Relaxed structures from a DFT study of these cases:
- tetrakis(dimethylamido)hafnium adsorbed on a full inhibitor layer of (3-aminopropyl)triethoxysilane (bound by APTES → SiC7H18NO2* + C2H5O*; 1.3 per nm²) on bare W(110)
- the reaction [C7H17NO2Si]H* + Hf(NMe2)4 → [C7H17NO2Si]Hf(NMe2)3* + HNMe2 (Hf(NMe2)4 = tetrakis(dimethylamido)hafnium) at a full inhibitor layer of (3-aminopropyl)triethoxysilane (bound by APTES → SiC7H18NO2* + C2H5O*; 1.3 per nm²) on bare W(110)
- the reaction Hf(NMe2)4 → C8H23HfN4* + H* (by C-H scission; Hf(NMe2)4 = tetrakis(dimethylamido)hafnium) at a full inhibitor layer of (3-aminopropyl)triethoxysilane (bound by APTES → SiC7H18NO2* + C2H5O*; 1.3 per nm²) on bare W(110)
- the reaction Hf(NMe2)4 → Hf(NMe2)3* + NMe2* (Hf(NMe2)4 = tetrakis(dimethylamido)hafnium) at a full inhibitor layer of (3-aminopropyl)triethoxysilane (bound by APTES → SiC7H18NO2* + C2H5O*; 1.3 per nm²) on bare W(110)
- tetrakis(dimethylamido)hafnium adsorbed on a full inhibitor layer of (3-aminopropyl)triethoxysilane (bound by APTES → SiC7H18NO2* + C2H5O*; 1.3 per nm²), less one molecule per cell, on bare W(110)
- the reaction Hf(NMe2)4 → C8H23HfN4* + H* (by C-H scission; Hf(NMe2)4 = tetrakis(dimethylamido)hafnium) at a full inhibitor layer of (3-aminopropyl)triethoxysilane (bound by APTES → SiC7H18NO2* + C2H5O*; 1.3 per nm²), less one molecule per cell, on bare W(110)

They can include metastable forms and reference structures, such as a clean host or a free molecule. Learned potentials proposed many of the starting structures, and made any amorphous part.

A slab (C24H63HfN5O6Si2W84), relaxed in r2SCAN+rVV10 with the first 42 atoms held:
185
Lattice="12.9382 0 0 -5.9863 11.47 0 0 0 30" pbc="T T F"
W 3.862 0.273 6
W 11.586 0.819 6
W 6.373 1.365 6
W 1.159 1.912 6
W 8.883 2.458 6
W 3.669 3.004 6
W -1.545 3.55 6
W 6.179 4.096 6
W 0.965 4.643 6
W 8.69 5.189 6
W 3.476 5.735 6
W -1.738 6.281 6
W 5.986 6.827 6
W 0.772 7.374 6
W 8.497 7.92 6
W 3.283 8.466 6
W -1.931 9.012 6
W 5.793 9.558 6
W 0.579 10.104 6
W -4.635 10.651 6
W 3.09 11.197 6
W 0 0 8.235
W 7.724 0.546 8.235
W 2.51 1.092 8.235
W 10.235 1.639 8.235
W 5.021 2.185 8.235
W -0.193 2.731 8.235
W 7.531 3.277 8.235
W 2.317 3.823 8.235
W 10.042 4.37 8.235
W 4.828 4.916 8.235
W -0.386 5.462 8.235
W 7.338 6.008 8.235
W 2.124 6.554 8.235
W -3.09 7.101 8.235
W 4.635 7.647 8.235
W -0.579 8.193 8.235
W 7.145 8.739 8.235
W 1.931 9.285 8.235
W -3.283 9.832 8.235
W 4.441 10.378 8.235
W -0.772 10.924 8.235
W -1.534 3.551 10.45
W 3.855 0.277 10.46
W 11.562 0.812 10.462
W 6.373 1.367 10.455
W 1.157 1.915 10.476
W 8.883 2.465 10.472
W 3.674 3.018 10.486
W 6.193 4.089 10.478
W 0.975 4.642 10.478
W 8.7 5.207 10.488
W 3.474 5.733 10.464
W -1.731 6.287 10.494
W 5.996 6.842 10.472
W 0.781 7.372 10.463
W 8.497 7.931 10.497
W 3.292 8.478 10.47
W -1.934 8.997 10.481
W 5.798 9.565 10.492
W 0.569 10.09 10.462
W -4.641 10.642 10.46
W 3.08 11.194 10.462
W 7.733 0.54 12.616
W 2.482 1.113 12.589
W 10.227 1.632 12.592
W -0.223 2.724 12.627
W 7.525 3.215 12.624
W -0.374 5.43 12.591
W 2.136 6.572 12.623
W 4.641 7.602 12.592
W 1.896 9.267 12.604
W -0.752 10.917 12.562
W 12.879 0.018 12.658
W 5.05 2.203 12.718
W 2.303 3.827 12.711
W 10.082 4.382 12.668
W 4.854 4.915 12.673
W 7.403 6.029 12.664
W -3.017 7.12 12.715
W -0.58 8.211 12.721
W 7.155 8.705 12.74
W -3.294 9.904 12.683
W 4.393 10.366 12.751
O 8.337 4.535 14.055
O -1.792 7.66 14.434
H 5.127 1.278 14.509
H 2.495 1.091 14.8
Si 4.317 3.778 14.878
H 2.359 6.083 14.91
N -3.131 10.024 14.946
O 4.544 10.173 14.922
Si 6.23 10.547 14.873
O 6.989 9.011 15.04
H -0.804 5.944 15.054
H -2.741 9.085 15.096
H 0.272 2.153 15.219
O 2.62 4.032 15.172
H -1.257 10.839 15.247
C 4.497 1.887 15.25
H -4.074 10.023 15.327
C 8.236 4.518 15.501
C -1.381 6.786 15.479
H 3.079 8.887 15.507
H 2.128 11.214 15.462
C 3.307 0.983 15.556
H 0.997 5.161 15.59
C 2.079 5.283 15.631
H 6.41 7.123 15.609
H 7.591 2.471 15.651
H 7.259 4.939 15.746
C -2.264 10.979 15.667
H 10.916 1.311 15.773
H 9.341 2.691 15.767
H -0.861 3.332 15.862
H 9.027 5.173 15.874
H -2.27 6.341 15.941
C 3.618 9.741 15.936
C 8.378 3.121 16.046
H 0.317 7.981 16.02
H 5.214 1.834 16.08
C -0.264 2.447 16.14
H 8.854 7.482 16.085
C 6.789 8.035 16.081
O 5.12 4.453 16.194
C 2.665 10.84 16.34
H 2.801 1.309 16.472
C 11.729 1.314 16.512
C -0.569 7.55 16.498
C 6.441 11.415 16.539
H -2.202 10.692 16.726
H 0.547 0.08 16.788
H 9.172 0.2 16.819
H 1.532 3.141 16.787
C 8.095 7.802 16.803
H 6.025 8.403 16.772
H 4.194 9.391 16.798
H -1.161 8.362 16.93
C 2.534 5.73 17.004
H 3.586 6.003 16.996
H 1.928 10.436 17.04
H 8.305 3.146 17.137
N 0.689 2.756 17.199
H 1.951 6.61 17.282
H -0.258 6.885 17.307
H -4.5 8.715 17.297
H 6.023 10.779 17.329
H 11.251 1.529 17.481
H 5.74 3.001 17.539
C 5.164 3.935 17.516
H -1.941 4.33 17.612
H 7.984 7.025 17.562
H 2.361 4.96 17.759
H 4.154 3.699 17.878
H 6.852 5.137 18.086
C 5.833 4.942 18.428
H 5.29 5.888 18.44
C -2.182 4.559 18.654
H 9.709 4.267 18.829
H -2.128 5.652 18.78
H 1.838 0.111 19.067
H 7.527 10.348 19.107
Hf 0.342 2.701 19.195
N -1.281 3.869 19.545
H 5.886 4.561 19.451
C -5 11.213 19.651
N -0.004 0.782 19.83
H 5.275 10.958 19.808
N 1.988 3.479 20.122
H 3.003 5.338 20.114
H 1.237 5.442 20.106
H 4.06 3.074 20.274
C 11.728 0.266 20.435
H 3.006 1.657 20.39
C 2.083 4.874 20.503
H 10.993 1.064 20.571
H -4.608 10.839 20.61
C 3.094 2.713 20.658
C -1.574 4.118 20.942
H 10.354 3.778 21.219
H -1.505 5.187 21.195
H 5.931 11.282 21.42
H -0.865 3.586 21.59
H 2.092 5 21.596
H 3.139 2.774 21.756

A slab (C17H47HfN5O3SiW84), relaxed in r2SCAN+rVV10 with the first 42 atoms held:
158
Lattice="12.9382 0 0 -5.9863 11.47 0 0 0 27.5" pbc="T T F"
W 3.862 0.273 6
W 11.586 0.819 6
W 6.373 1.365 6
W 1.159 1.912 6
W 8.883 2.458 6
W 3.669 3.004 6
W -1.545 3.55 6
W 6.179 4.096 6
W 0.965 4.643 6
W 8.69 5.189 6
W 3.476 5.735 6
W -1.738 6.281 6
W 5.986 6.827 6
W 0.772 7.374 6
W 8.497 7.92 6
W 3.283 8.466 6
W -1.931 9.012 6
W 5.793 9.558 6
W 0.579 10.104 6
W -4.635 10.651 6
W 3.09 11.197 6
W 0 0 8.235
W 7.724 0.546 8.235
W 2.51 1.092 8.235
W 10.235 1.639 8.235
W 5.021 2.185 8.235
W -0.193 2.731 8.235
W 7.531 3.277 8.235
W 2.317 3.823 8.235
W 10.042 4.37 8.235
W 4.828 4.916 8.235
W -0.386 5.462 8.235
W 7.338 6.008 8.235
W 2.124 6.554 8.235
W -3.09 7.101 8.235
W 4.635 7.647 8.235
W -0.579 8.193 8.235
W 7.145 8.739 8.235
W 1.931 9.285 8.235
W -3.283 9.832 8.235
W 4.441 10.378 8.235
W -0.772 10.924 8.235
W 3.861 0.278 10.462
W 11.582 0.835 10.477
W 6.377 1.358 10.457
W 1.153 1.91 10.469
W 8.888 2.466 10.476
W 3.67 3.005 10.458
W -1.536 3.565 10.476
W 6.182 4.096 10.472
W 0.965 4.65 10.492
W 8.693 5.189 10.486
W 3.473 5.735 10.464
W -1.727 6.297 10.485
W 5.989 6.845 10.47
W 0.771 7.359 10.467
W 8.488 7.918 10.458
W 3.275 8.459 10.493
W -1.927 9.012 10.464
W 5.793 9.568 10.487
W 0.571 10.082 10.483
W -4.634 10.638 10.459
W 3.096 11.192 10.456
W 7.731 0.557 12.608
W 2.51 1.097 12.617
W 10.242 1.648 12.588
W 5.037 2.206 12.632
W 7.493 3.211 12.646
W 2.335 3.817 12.582
W 4.835 4.901 12.602
W -3.066 7.132 12.595
W 4.632 7.609 12.588
W 1.925 9.286 12.595
W -3.303 9.853 12.573
W -0.769 10.976 12.617
W 0.029 0.002 12.657
W 10.049 4.413 12.679
W -0.408 5.527 12.67
W 7.371 5.995 12.653
W 7.156 8.695 12.727
W 4.43 10.374 12.726
W -0.199 2.722 12.768
W 2.125 6.541 12.83
W -0.61 8.23 12.814
O 8.196 4.514 14.143
H 4.499 7.34 14.918
O 6.772 8.705 14.929
Si 6.45 10.409 14.85
H -0.959 10.819 14.934
N 0.015 2.985 15.02
N -0.837 8.689 14.988
H 1.02 3.097 15.124
N 2.517 6.605 15.082
H 3.235 8.589 15.095
O 4.723 10.361 15.059
H -2.602 7.542 15.236
H -2.848 9.293 15.206
H 9.845 0.754 15.318
H -0.377 3.896 15.267
H 3.904 5.014 15.317
H 0.67 10.157 15.255
H 11.734 1.367 15.449
H 7.903 7.094 15.378
C 3.53 7.594 15.415
C -0.391 10.002 15.448
H 1.48 1.088 15.492
C 7.852 4.4 15.54
Hf 0.444 7.034 15.535
H 7.572 2.265 15.643
H 2.221 4.556 15.554
H 6.777 4.604 15.613
H -2.396 5.436 15.563
C -2.17 8.494 15.555
H 2.83 10.845 15.564
C 2.942 5.356 15.728
C 3.832 11.227 15.779
H 9.234 2.8 15.932
C 7.486 7.949 15.917
C -0.42 1.928 15.955
C 8.185 3.042 16.108
H 8.396 5.185 16.071
C 0.752 1.021 16.312
H 8.323 8.539 16.293
C -5.626 11.024 16.435
C -1.946 5.18 16.527
N -0.538 5.513 16.523
H 3.746 7.595 16.492
H -0.595 10.13 16.519
H -4.707 10.438 16.534
H -2.116 4.108 16.686
H 5.85 6.789 16.712
H -2.143 8.528 16.657
H 3.057 5.504 16.812
H -0.862 2.373 16.852
H 2.401 9.258 16.855
C 6.595 7.507 17.053
H 1.255 1.387 17.214
H 8 3.05 17.187
H -2.491 5.708 17.331
H 6.723 10.826 17.334
C 4.084 11.292 17.269
N 0.803 7.997 17.374
H 10.923 0.447 17.523
H 0.424 3.874 17.5
H 6.083 8.358 17.507
H 9.187 0.249 17.749
C 0.153 4.924 17.666
C 1.759 9.028 17.698
H 4.244 10.297 17.688
H 7.206 7.028 17.823
H 1.072 5.471 17.888
H 1.263 9.968 17.996
H -0.922 7.182 18.289
C -0.125 7.897 18.487
H 2.407 8.738 18.544
H -0.472 4.963 18.568
H -0.597 8.871 18.701
H 0.385 7.591 19.415

A slab (C17H47HfN5O3SiW84), relaxed in r2SCAN+rVV10 with the first 42 atoms held:
158
Lattice="12.9382 0 0 -5.9863 11.47 0 0 0 27.5" pbc="T T F"
W 3.862 0.273 6
W 11.586 0.819 6
W 6.373 1.365 6
W 1.159 1.912 6
W 8.883 2.458 6
W 3.669 3.004 6
W -1.545 3.55 6
W 6.179 4.096 6
W 0.965 4.643 6
W 8.69 5.189 6
W 3.476 5.735 6
W -1.738 6.281 6
W 5.986 6.827 6
W 0.772 7.374 6
W 8.497 7.92 6
W 3.283 8.466 6
W -1.931 9.012 6
W 5.793 9.558 6
W 0.579 10.104 6
W -4.635 10.651 6
W 3.09 11.197 6
W 0 0 8.235
W 7.724 0.546 8.235
W 2.51 1.092 8.235
W 10.235 1.639 8.235
W 5.021 2.185 8.235
W -0.193 2.731 8.235
W 7.531 3.277 8.235
W 2.317 3.823 8.235
W 10.042 4.37 8.235
W 4.828 4.916 8.235
W -0.386 5.462 8.235
W 7.338 6.008 8.235
W 2.124 6.554 8.235
W -3.09 7.101 8.235
W 4.635 7.647 8.235
W -0.579 8.193 8.235
W 7.145 8.739 8.235
W 1.931 9.285 8.235
W -3.283 9.832 8.235
W 4.441 10.378 8.235
W -0.772 10.924 8.235
W 3.862 0.275 10.46
W 11.584 0.83 10.475
W 6.385 1.362 10.468
W 1.15 1.908 10.469
W 8.89 2.453 10.459
W 3.672 3.006 10.461
W -1.54 3.56 10.469
W 6.179 4.091 10.478
W 0.966 4.647 10.49
W 8.687 5.181 10.476
W 3.465 5.734 10.462
W -1.729 6.302 10.48
W 5.986 6.831 10.485
W 0.768 7.36 10.463
W 8.49 7.919 10.456
W 3.274 8.455 10.499
W -1.929 9.011 10.465
W 5.79 9.563 10.491
W 0.574 10.082 10.48
W -4.637 10.634 10.462
W 3.096 11.188 10.461
W 7.714 0.563 12.617
W 2.499 1.087 12.62
W 10.22 1.675 12.588
W 4.988 2.124 12.626
W 2.366 3.811 12.585
W 10.058 4.382 12.624
W 4.843 4.856 12.635
W 7.385 6.025 12.632
W -3.11 7.077 12.601
W 4.621 7.627 12.596
W 1.903 9.284 12.597
W -3.312 9.841 12.574
W -0.773 10.951 12.615
W 7.534 3.235 12.669
W -0.38 5.523 12.66
W 7.133 8.705 12.738
W 4.41 10.398 12.733
W -5.971 11.463 12.659
W -0.199 2.722 12.771
W 2.121 6.527 12.824
W -0.616 8.22 12.804
O 6.576 4.655 14.071
H 4.548 7.096 14.864
Si 6.415 10.42 14.862
H -0.894 10.821 14.945
N -0.011 2.988 15.014
N -0.842 8.686 14.981
O 6.72 8.713 14.957
H 0.995 3.087 15.122
N 2.5 6.588 15.086
H 3.432 8.486 15.063
O 4.69 10.398 15.066
H -2.65 7.6 15.204
H -2.829 9.362 15.173
H -0.402 3.899 15.268
H 3.618 4.792 15.304
H 0.71 10.103 15.261
H 9.776 0.771 15.388
H 11.718 1.351 15.401
H -2.52 5.505 15.432
C 3.62 7.464 15.38
H 1.454 1.093 15.497
C 6.645 4.617 15.511
Hf 0.41 7.009 15.499
H 7.753 7.051 15.474
C -2.187 8.536 15.529
C -0.355 9.981 15.452
H 2.794 10.827 15.609
H 6.828 2.481 15.712
H 5.159 3.064 15.723
H 1.915 4.646 15.699
H 7.69 4.807 15.783
C 2.773 5.317 15.772
C 3.789 11.23 15.819
C -0.458 1.921 15.931
H 6.025 5.439 15.88
C 7.48 7.999 15.946
C 6.177 3.289 16.055
H 8.408 8.535 16.142
C 0.719 1.033 16.311
C -2.095 5.189 16.389
C -5.665 11.041 16.449
H 10.67 4.104 16.465
N -0.686 5.532 16.467
H 3.864 7.455 16.451
H -0.556 10.104 16.525
H -2.174 8.566 16.631
H -4.757 10.444 16.579
H -0.933 2.354 16.815
H 2.993 5.493 16.835
H 2.5 9.057 16.833
H 6.192 3.321 17.148
H 5.807 7.214 17.074
H 1.209 1.414 17.215
H -2.67 5.66 17.206
C 6.718 7.789 17.233
N 0.799 7.94 17.348
H 6.664 10.873 17.34
C 4.056 11.265 17.307
H 0.142 3.871 17.535
H 10.888 0.43 17.565
C -0.077 4.94 17.655
H 6.448 8.735 17.702
C 1.822 8.904 17.667
H 4.235 10.265 17.706
H 9.159 0.201 17.804
H 0.859 5.443 17.904
H 7.351 7.235 17.932
H 1.392 9.888 17.92
H -0.999 7.27 18.234
C -0.157 7.93 18.44
H -0.74 5.037 18.525
H 2.425 8.595 18.539
H -0.56 8.939 18.631
H 0.31 7.602 19.384

A slab (C9H23NO3SiW84), relaxed in r2SCAN+rVV10 with the first 42 atoms held:
121
Lattice="12.9382 0 0 -5.9863 11.47 0 0 0 25" pbc="T T F"
W 3.862 0.273 6
W 11.586 0.819 6
W 6.373 1.365 6
W 1.159 1.912 6
W 8.883 2.458 6
W 3.669 3.004 6
W -1.545 3.55 6
W 6.179 4.096 6
W 0.965 4.643 6
W 8.69 5.189 6
W 3.476 5.735 6
W -1.738 6.281 6
W 5.986 6.827 6
W 0.772 7.374 6
W 8.497 7.92 6
W 3.283 8.466 6
W -1.931 9.012 6
W 5.793 9.558 6
W 0.579 10.104 6
W -4.635 10.651 6
W 3.09 11.197 6
W 0 0 8.235
W 7.724 0.546 8.235
W 2.51 1.092 8.235
W 10.235 1.639 8.235
W 5.021 2.185 8.235
W -0.193 2.731 8.235
W 7.531 3.277 8.235
W 2.317 3.823 8.235
W 10.042 4.37 8.235
W 4.828 4.916 8.235
W -0.386 5.462 8.235
W 7.338 6.008 8.235
W 2.124 6.554 8.235
W -3.09 7.101 8.235
W 4.635 7.647 8.235
W -0.579 8.193 8.235
W 7.145 8.739 8.235
W 1.931 9.285 8.235
W -3.283 9.832 8.235
W 4.441 10.378 8.235
W -0.772 10.924 8.235
W 3.861 0.274 10.466
W 11.579 0.828 10.476
W 6.377 1.363 10.478
W 1.152 1.905 10.471
W 8.882 2.449 10.463
W 3.668 3.005 10.474
W -1.546 3.55 10.468
W 6.174 4.09 10.485
W 0.958 4.627 10.477
W 8.685 5.182 10.477
W 3.465 5.732 10.456
W -1.74 6.285 10.468
W 5.988 6.834 10.485
W 0.773 7.372 10.465
W 8.497 7.922 10.461
W 3.294 8.476 10.482
W -1.926 9.014 10.47
W 5.798 9.568 10.489
W 0.581 10.099 10.472
W -4.631 10.636 10.464
W 3.089 11.191 10.47
W 7.7 0.563 12.637
W 2.5 1.085 12.639
W 10.206 1.673 12.593
W 4.978 2.113 12.637
W 2.347 3.821 12.616
W 10.04 4.388 12.616
W -0.388 5.493 12.605
W 7.381 6.043 12.627
W 2.127 6.545 12.636
W -3.086 7.087 12.626
W 4.608 7.63 12.595
W -0.57 8.19 12.645
W 1.91 9.276 12.624
W -3.274 9.831 12.606
W -0.764 10.908 12.646
W 0.017 0.007 12.655
W 7.516 3.241 12.679
W 4.806 4.884 12.672
W 7.142 8.7 12.743
W -0.215 2.72 12.78
W 4.415 10.385 12.755
O 6.547 4.703 14.043
O 4.708 10.31 14.939
Si 6.423 10.449 14.869
N -0.282 3.163 15.044
O 6.907 8.782 14.981
H -0.937 3.943 15.069
H 0.622 3.543 15.318
H 8.253 7.314 15.367
H 1.193 1.267 15.526
H 11.421 1.565 15.535
C 6.533 4.803 15.489
H 2.797 10.58 15.555
H 4.876 3.453 15.729
H 5.973 5.714 15.719
H 7.575 4.925 15.803
H 6.467 2.681 15.858
H 3.41 8.169 15.862
C 7.914 8.23 15.858
H -4.162 8.906 15.884
C -0.703 2.12 16.009
C 3.744 10.281 16.009
C 5.897 3.581 16.1
C 0.468 1.208 16.347
C 7.004 11.219 16.508
C 3.659 8.908 16.626
H 4.028 11.044 16.742
H -1.105 2.59 16.913
H -5.069 10.646 16.852
H 4.601 8.624 17.097
H 0.975 1.571 17.248
H 5.861 3.695 17.186
H 6.514 7.265 17.182
C 7.37 7.937 17.237
H 6.235 11.113 17.285
H 2.876 8.893 17.387
H 8.15 7.446 17.824
H 7.067 8.838 17.769

A slab (C9H23NO3SiW84), relaxed in r2SCAN+rVV10 with the first 42 atoms held:
121
Lattice="12.9382 0 0 -5.9863 11.47 0 0 0 25" pbc="T T F"
W 3.862 0.273 6
W 11.586 0.819 6
W 6.373 1.365 6
W 1.159 1.912 6
W 8.883 2.458 6
W 3.669 3.004 6
W -1.545 3.55 6
W 6.179 4.096 6
W 0.965 4.643 6
W 8.69 5.189 6
W 3.476 5.735 6
W -1.738 6.281 6
W 5.986 6.827 6
W 0.772 7.374 6
W 8.497 7.92 6
W 3.283 8.466 6
W -1.931 9.012 6
W 5.793 9.558 6
W 0.579 10.104 6
W -4.635 10.651 6
W 3.09 11.197 6
W 0 0 8.235
W 7.724 0.546 8.235
W 2.51 1.092 8.235
W 10.235 1.639 8.235
W 5.021 2.185 8.235
W -0.193 2.731 8.235
W 7.531 3.277 8.235
W 2.317 3.823 8.235
W 10.042 4.37 8.235
W 4.828 4.916 8.235
W -0.386 5.462 8.235
W 7.338 6.008 8.235
W 2.124 6.554 8.235
W -3.09 7.101 8.235
W 4.635 7.647 8.235
W -0.579 8.193 8.235
W 7.145 8.739 8.235
W 1.931 9.285 8.235
W -3.283 9.832 8.235
W 4.441 10.378 8.235
W -0.772 10.924 8.235
W 3.861 0.278 10.466
W 11.574 0.836 10.467
W 6.371 1.36 10.465
W 1.161 1.911 10.466
W 8.879 2.467 10.475
W 3.669 3.004 10.47
W -1.536 3.558 10.465
W 6.18 4.098 10.481
W 0.959 4.63 10.481
W 8.691 5.19 10.487
W 3.475 5.733 10.467
W -1.738 6.28 10.475
W 5.991 6.848 10.477
W 0.779 7.369 10.469
W 8.491 7.916 10.471
W 3.294 8.478 10.481
W -1.926 9.012 10.47
W 5.797 9.567 10.488
W 0.579 10.101 10.472
W -4.628 10.633 10.456
W 3.091 11.193 10.464
W 0.007 0.029 12.603
W 7.716 0.555 12.628
W 2.51 1.093 12.629
W 10.213 1.643 12.574
W 5.024 2.192 12.643
W 2.313 3.821 12.624
W 4.817 4.907 12.632
W -0.415 5.477 12.627
W 2.116 6.56 12.642
W -3.036 7.152 12.628
W 4.634 7.612 12.602
W -0.563 8.197 12.646
W 1.926 9.283 12.62
W -3.259 9.844 12.597
W -0.754 10.931 12.641
W 7.482 3.219 12.651
W 10.046 4.419 12.671
W 7.359 6.028 12.667
W -0.189 2.727 12.771
W 7.163 8.694 12.76
W 4.427 10.367 12.755
O 8.294 4.551 14.075
Si 6.383 10.61 14.834
O 7.039 9.025 14.944
O 4.687 10.267 14.989
N -0.323 2.762 15.061
H -0.675 3.709 15.196
H 1.71 0.742 15.275
H -1.113 2.15 15.255
H 2.771 10.785 15.421
C 8.176 4.563 15.516
H 8.3 7.566 15.546
H 1.622 3.099 15.745
H 7.121 4.751 15.738
H 8.038 2.43 15.777
H 9.686 3.074 15.857
H 8.777 5.408 15.865
C 3.75 10.88 15.897
H 9.954 0.484 15.965
C 0.757 2.503 16.05
C 7.597 8.256 16.02
C 8.645 3.268 16.127
H 5.927 6.912 16.086
C 1.152 1.04 16.174
C -0.027 0.072 16.408
H 8.17 8.927 16.667
H 12.052 0.61 16.827
C 6.512 7.527 16.774
H 1.862 0.982 17.003
H 0.416 2.866 17.027
H 3.544 9.14 17.134
H 8.569 3.336 17.216
C 3.768 10.202 17.244
H 7.193 10.804 17.173
H 5.836 8.226 17.265
H 6.954 6.882 17.537
H 4.733 10.309 17.742
H 3.005 10.65 17.884

A slab (C17H47HfN5O3SiW84), relaxed in r2SCAN+rVV10 with the first 42 atoms held:
158
Lattice="12.9382 0 0 -5.9863 11.47 0 0 0 27.5" pbc="T T F"
W 3.862 0.273 6
W 11.586 0.819 6
W 6.373 1.365 6
W 1.159 1.912 6
W 8.883 2.458 6
W 3.669 3.004 6
W -1.545 3.55 6
W 6.179 4.096 6
W 0.965 4.643 6
W 8.69 5.189 6
W 3.476 5.735 6
W -1.738 6.281 6
W 5.986 6.827 6
W 0.772 7.374 6
W 8.497 7.92 6
W 3.283 8.466 6
W -1.931 9.012 6
W 5.793 9.558 6
W 0.579 10.104 6
W -4.635 10.651 6
W 3.09 11.197 6
W 0 0 8.235
W 7.724 0.546 8.235
W 2.51 1.092 8.235
W 10.235 1.639 8.235
W 5.021 2.185 8.235
W -0.193 2.731 8.235
W 7.531 3.277 8.235
W 2.317 3.823 8.235
W 10.042 4.37 8.235
W 4.828 4.916 8.235
W -0.386 5.462 8.235
W 7.338 6.008 8.235
W 2.124 6.554 8.235
W -3.09 7.101 8.235
W 4.635 7.647 8.235
W -0.579 8.193 8.235
W 7.145 8.739 8.235
W 1.931 9.285 8.235
W -3.283 9.832 8.235
W 4.441 10.378 8.235
W -0.772 10.924 8.235
W 3.853 0.283 10.451
W 11.576 0.838 10.469
W 6.37 1.355 10.473
W 1.151 1.911 10.466
W 8.88 2.458 10.479
W 3.669 3.001 10.464
W -1.537 3.561 10.479
W 6.181 4.095 10.475
W 0.966 4.649 10.498
W 8.689 5.187 10.487
W 3.474 5.734 10.462
W -1.732 6.284 10.481
W 5.995 6.845 10.472
W 0.776 7.375 10.483
W 8.487 7.912 10.46
W 3.292 8.451 10.476
W -1.922 9.022 10.469
W 5.792 9.572 10.489
W 0.57 10.096 10.479
W -4.636 10.637 10.452
W 3.086 11.182 10.478
W 0.026 0.026 12.63
W 2.515 1.069 12.629
W 10.223 1.631 12.583
W 5.042 2.195 12.645
W 2.33 3.813 12.586
W 4.834 4.898 12.594
W -3.066 7.131 12.634
W 4.652 7.622 12.584
W 1.945 9.273 12.629
W -3.321 9.819 12.555
W 7.7 0.561 12.657
W 7.477 3.2 12.659
W 10.029 4.413 12.664
W -0.432 5.531 12.664
W 7.371 6.001 12.659
W -0.655 8.194 12.727
W 7.154 8.691 12.747
W 4.455 10.37 12.731
W -0.739 10.894 12.706
W -0.197 2.729 12.758
W 2.135 6.547 12.787
H 4.211 0.886 13.752
O 8.208 4.511 14.129
C 0.834 10.388 14.386
N -0.427 9.64 14.481
H 1.73 9.612 14.547
Si 6.541 10.489 14.846
O 6.887 8.789 14.947
N -0.21 3.121 15.025
H -0.998 3.765 15.07
N 2.483 6.592 15.078
H 4.547 7.075 15.057
O 4.83 10.399 15.132
H 3.473 8.476 15.204
H -2.212 10.548 15.223
H 0.99 11.079 15.221
H 1.478 1.319 15.289
H 0.597 3.687 15.266
H 2.063 4.528 15.337
H 3.77 4.93 15.306
Hf 0.506 7.452 15.319
H 10.044 0.838 15.372
H -2.503 6.146 15.355
H 7.983 7.155 15.383
C 7.904 4.415 15.537
C 3.6 7.442 15.509
H 11.745 1.435 15.62
H 6.819 4.546 15.629
C -1.358 9.973 15.591
H 7.795 2.27 15.688
C 2.786 5.278 15.655
H 2.977 10.986 15.667
C 3.997 11.319 15.846
C 7.713 8.087 15.886
C -0.386 2.045 16.014
H 9.411 2.935 15.951
H 8.402 5.252 16.031
H -4.292 8.641 16.038
H -1.748 9.055 16.04
C 8.347 3.102 16.133
C 0.867 1.199 16.194
C -2.052 5.786 16.283
N -0.636 6.052 16.295
H -2.272 4.709 16.372
H -0.835 10.548 16.358
H -4.505 10.623 16.392
C -5.446 11.185 16.353
H 3.728 7.395 16.602
H 2.808 5.317 16.754
H 2.595 9.394 16.815
H 1.464 1.571 17.035
H -0.722 2.463 16.972
H 6.092 7.221 17
H -2.558 6.27 17.14
N 0.736 8.488 17.138
H 8.171 3.12 17.212
C 6.981 7.827 17.18
H 6.98 10.988 17.299
C 4.274 11.381 17.334
H 0.062 4.365 17.392
C -0.027 5.456 17.477
C 1.774 9.407 17.523
H 11.153 0.483 17.573
H 1.408 10.449 17.599
H 0.969 5.864 17.656
H 6.677 8.757 17.664
H 9.413 0.392 17.829
H 4.384 10.379 17.751
H 7.634 7.285 17.869
H -1.111 7.851 17.945
C -0.256 8.477 18.196
H -0.626 5.66 18.376
H -0.637 9.492 18.402
H 2.19 9.155 18.514
H 0.173 8.109 19.142
